1. Ba3Rh2In (space group P21/c): r2SCAN meta-GGA Fermi-level DOS projected onto Ba 5d orbitals (per eV per Ba atom) 0.38, Fermi-level DOS projected onto Rh 4d orbitals (per eV per Rh atom) 0.22, Fermi-level DOS projected onto In 5s orbitals (per eV per In atom) 0.028, Fermi-level DOS projected onto In 5p orbitals (per eV per In atom) 0.61
2. Pd13Al2 (space group P-1): r2SCAN meta-GGA Pd 4d electron count per atom (filled states) 9.3, barycentre of the filled part of the Pd 4d band referenced to the Fermi energy -2.60 eV, Al 3p electron count per atom (filled states) 1.9, barycentre of the filled part of the Al 3p band referenced to the Fermi energy -3.87 eV
3. La3MgGaSe7 (space group P6_3, hexagonal): r²SCAN+rVV10 CBM effective mass 1.40 m_0
4. ScGa5 (space group Cmmm, orthorhombic): r2SCAN meta-GGA imaginary part of the dielectric constant due to interband transitions at 3 eV 17, imaginary part of the dielectric constant due to interband transitions at 5 eV 6.2
5. Zr2NiAs (space group P2_1/m, monoclinic): r2SCAN meta-GGA Zr 4d electron count per atom (filled states) 3.1, barycentre of the filled part of the Zr 4d band referenced to the Fermi energy -2.12 eV, Ni 3d electron count per atom (filled states) 8.8, barycentre of the filled part of the Ni 3d band referenced to the Fermi energy -2.32 eV, As 4s electron count per atom (filled states) 1.5, barycentre of the filled part of the As 4s band referenced to the Fermi energy -12.07 eV
6. Ti2PdPtCu2In2 (space group P-4m2, tetragonal): r2SCAN meta-GGA bulk resistivity times mean free path along the axis where the product is largest 24.0 ×10⁻¹⁶ Ω m²
7. hexagonal gadolinium chloride: r2SCAN meta-GGA B_0 38 GPa
8. AuAs (space group P4_2/mmc, tetragonal): r2SCAN meta-GGA DOS at the Fermi level (SOC included) 0.16 per eV per atom